Calculated properties

Task: estimate the PBEsol result for Zn segregant at the Σ3 (112)[1$\bar{1}$0] STGB in bcc Mo (solute coverage of one atom per 0.73 nm²) (remark: the same calculation in r2SCAN missed its lab check).
Answer: minimum segregation energy over all sites, relative to a substitutional site in bulk Mo (negative if bound) -0.16 eV